First-principles data

Compound  Space group  Method  Result
AlTaO₄  C2/m, #12  r2SCAN  average frequency weighted by the Al partial VDOS 413 1/cm; average frequency weighted by the Ta partial VDOS 201 1/cm; average frequency weighted by the O partial VDOS 495 1/cm
anti-PbCl2-type Rb₂Te  -  r²SCAN+rVV10  average frequency weighted by the Rb partial VDOS 66 1/cm; average frequency weighted by the Te partial VDOS 67 1/cm
La3Ta2N6  I4/mmm  r2SCAN  average frequency weighted by the La partial VDOS 122 1/cm; average frequency weighted by the Ta partial VDOS 174 1/cm; average frequency weighted by the N partial VDOS 436 1/cm
CdSeO₄·H₂O  P2₁/c, #14  r2SCAN  average frequency weighted by the Cd partial VDOS 115 1/cm; average frequency weighted by the H partial VDOS 1695 1/cm; average frequency weighted by the Se partial VDOS 333 1/cm; average frequency weighted by the O partial VDOS 438 1/cm
ordered Hf₀.₅Zr₀.₅O₂  I4₁md, #109  r2SCAN  average frequency weighted by the Hf partial VDOS 147 1/cm; average frequency weighted by the Zr partial VDOS 215 1/cm; average frequency weighted by the O partial VDOS 453 1/cm
Mg3Al2N4  C2/c  r2SCAN  average frequency weighted by the Mg partial VDOS 306 1/cm; average frequency weighted by the Al partial VDOS 448 1/cm; average frequency weighted by the N partial VDOS 530 1/cm
AgNiF₆  P2₁/c, #14  r²SCAN+U  average frequency weighted by the Ag partial VDOS 197 1/cm; average frequency weighted by the Ni partial VDOS 312 1/cm; average frequency weighted by the F partial VDOS 291 1/cm
vacancy-ordered double perovskite Cs₂SnBr₆  -  r²SCAN+rVV10  average frequency weighted by the Cs partial VDOS 53 1/cm; average frequency weighted by the Sn partial VDOS 149 1/cm; average frequency weighted by the Br partial VDOS 100 1/cm
Ba₃Cu₂RuO₉  P3̄m1, #164  r2SCAN  average frequency weighted by the Ba partial VDOS 114 1/cm; average frequency weighted by the Cu partial VDOS 196 1/cm; average frequency weighted by the Ru partial VDOS 246 1/cm; average frequency weighted by the O partial VDOS 326 1/cm
NaSrP  P6̄2m, #189  r²SCAN+rVV10  average frequency weighted by the Na partial VDOS 182 1/cm; average frequency weighted by the Sr partial VDOS 107 1/cm; average frequency weighted by the P partial VDOS 198 1/cm
T′-phase La₂CuO₄  -  r2SCAN  average frequency weighted by the La partial VDOS 146 1/cm; average frequency weighted by the Cu partial VDOS 195 1/cm; average frequency weighted by the O partial VDOS 348 1/cm
Cs₂RbMn₂F₇  I4/mmm, #139  r²SCAN+U  average frequency weighted by the Cs partial VDOS 71 1/cm; average frequency weighted by the Rb partial VDOS 86 1/cm; average frequency weighted by the Mn partial VDOS 203 1/cm; average frequency weighted by the F partial VDOS 220 1/cm
sudovikovite (PtSe₂)  -  r²SCAN+rVV10  centroid of the phonon DOS 166 1/cm; Debye temperature from the mean phonon frequency 319 K; widest phononic band gap 0 1/cm; zero-point energy 30.9 meV atom⁻¹; isochoric specific heat capacity (298 K) 0.200 J/g·K
Ca₃YTi₄O₁₂  Pm, #6  r²SCAN+U  centroid of the phonon DOS 336 1/cm; Debye temperature from the mean phonon frequency 644 K; widest phononic band gap 0 1/cm; zero-point energy 62.5 meV atom⁻¹; isochoric specific heat capacity (298 K) 0.667 J/g·K
GeSbP  Pm, #6  r²SCAN+rVV10  average frequency weighted by the Ge partial VDOS 180 1/cm; average frequency weighted by the Sb partial VDOS 110 1/cm; average frequency weighted by the P partial VDOS 275 1/cm
half-Heusler HfCoSb  F4̄3m, #216  r2SCAN  average frequency weighted by the Hf partial VDOS 133 1/cm; average frequency weighted by the Co partial VDOS 225 1/cm; average frequency weighted by the Sb partial VDOS 163 1/cm